DFT-PBEsol gives PbLaO₂F (P2₁/m) a mean distance d_avg of the 4 nearest atoms from the La site of 2.373 angstrom.